compound & symmetry & case & method & remark & result & measured \\
\hline
CaBi$_{2}$ZrO$_{6}$ & R3, #146 & neutral V$_\text{O}$ (2-fold site), periodic cell with 30 atoms & DD-r2SCANH+SOC & - & computed largest gap near E$_{F}$ 2.648 eV; computed energy separation between the highest filled and lowest empty states 2.648 eV & - \\
(10$\bar{1}$0)-oriented Rh$_{2}$Pt$_{7}$ surface & P$\bar{3}$1m, #162 & thickness t = 8.2 Å & HSE06 & - & workfunction 5.18 eV & - \\
(101)-oriented Ti$_{2}$Co surface & I4/mmm, #139 & thickness t = 11.3 Å & BEEF-vdW & doubtful & workfunction 3.30 eV & - \\
CoNi$_{4}$Cu$_{3}$ & P3m1, #156 & - & HSE06 & - & average DOS within approximately ±0.4 eV of the Fermi level 0.290 states/eV per atom; electron spin polarization in an energy window around E$_{F}$ -20.41 %; highest spin magnetic moment among all atomic sites 2.118 μ_B & - \\
LaZrSi & P4/nmm, #129 & Ta$_\text{Zr}$, 1 out of 8 & LAK & - & average DOS within approximately ±0.4 eV of the Fermi level 0.989 states/eV per atom & - \\
Hf4NiGe4 & C2/m & Zr substituting for Hf (14-fold site), 1 in 12 & optB88-vdW & - & average DOS within approximately ±0.4 eV of the Fermi level 0.449 states/eV per atom & - \\
Mg$_{4}$Pd$_{5}$Bi$_{4}$ & R3m, #160 & neutral V$_\text{Mg}$ (11-fold site), periodic cell with 52 atoms & r2SCAN & - & mean outward relaxation of the nearest neighbours around the defect -0.013 angstrom; largest host-atom relaxation distance 0.138 angstrom & - \\
FeIn$_{2}$S$_{4}$ & I$\bar{4}$2m, #121 & - & PBEsol & - & a-axis length 5.569 angstrom; c-axis length 10.71 angstrom; density ρ 4.135 g cm⁻³; mean nearest-neighbor separation 2.326 angstrom; shortest nearest-neighbor distance 2.262 angstrom & FeIn2S4 (indite, Fd-3m): density 4.59 g/cm³ (given as specific gravity) \\
(11$\bar{2}$0)-oriented Ga$_{3}$Al$_{2}$PSb$_{4}$ surface & R3m, #160 & thickness t = 6.4 Å & AM05 & - & electron affinity 4.57 eV & - \\
TaMo$_{4}$S$_{10}$ & Cm, #8 & - & SG4 & doubtful: it includes the strain energy of another functional's geometry & ΔE$_{f}$ -0.97 eV/atom & - \\
MgCu$_{4}$In & F$\bar{4}$3m, #216 & Zn$_\text{In}$, 1 out of 4 & r2SCAN & - & average DOS within approximately ±0.4 eV of the Fermi level 0.385 states/eV per atom & - \\
TiCoSi & P$\bar{6}$2m, #189 & Ni$_\text{Co}$, 1 out of 9 & r2SCAN & - & substitution energy -0.25 eV & - \\
CuGaSn$_{2}$O$_{6}$ & R3, #146 & neutral V$_\text{Ga}$, 40 atoms per supercell, pure elements as reference & SevenNet-l3i5 (machine-learned potential) & - & energy of formation 3.03 eV & - \\
Zr$_{2}$AuAl$_{2}$ & P4/mbm, #127 & - & EAM (force field) & - & V/N 20.3 Å^3/atom & - \\
CaMnCl4 & - & Cr substituting for Mn in a sheet, 1 in 6 & r2SCAN & - & IP 5.77 eV & - \\
(010)-oriented Sr$_{4}$Ca$_{3}$Au$_{2}$ surface & C2/m, #12 & thickness t = 6.2 Å & HSE06 & - & computed band-gap energy 0.00 eV & - \\
orthorhombic Cd$_{2}$SnO$_{4}$ & - & Li$_\text{Sn}$, 1 out of 4 & r2SCAN & - & net spin magnetic moment per cell 3 μ_B; highest spin magnetic moment among all atomic sites 0.409 μ_B & - \\
GaAlBAs3 & Cm & neutral B interstitial, 36-atom cell & PBEsol & doubtful & net spin magnetic moment per cell 0.305 μ_B; highest spin magnetic moment among all atomic sites 0.027 μ_B & - \\
Cu$_{3}$Zn & I4/mmm, #139 & - & r2SCAN & - & average DOS within approximately ±0.4 eV of the Fermi level 0.265 states/eV per atom & - \\
(110)-oriented La$_{3}$AuZn$_{2}$ surface & P4/mmm, #123 & thickness t = 5.3 Å & r2SCAN & - & average DOS within approximately ±0.2 eV of the Fermi level 1.345 states/eV per atom & - \\
In$_{5}$Al$_{2}$NP$_{6}$ & Cm, #8 & Cd$_\text{In}$ (site 1 of 5), with 6.67% cadmium & r2SCAN & - & a-axis length 17.36 angstrom; unit-cell edge length b 3.984 angstrom; c-axis length 9.821 angstrom; ⟨d⟩ from the doped site to its 4 NNs 2.490 angstrom; ΔV$_{atom}$/V$_{atom}$ 0.058 % & - \\
(010)-oriented BaPdIn surface & C2/m, #12 & thickness t = 9.5 Å & MS1 & doubtful: it includes the strain energy of another functional's geometry & surface formation energy 0.77 J m-2 & - \\
ScCuAg$_{4}$ & R3m, #160 & - & PET-MAD-S 1.6 (machine-learned potential) & - & V/N 17.4 Å^3/atom & - \\
Zr$_{2}$NbCN$_{2}$ & I4/mmm, #139 & neutral V$_\text{Zr}$, periodic cell with 30 atoms & r2SCAN & - & average DOS within approximately ±0.4 eV of the Fermi level 0.237 states/eV per atom & - \\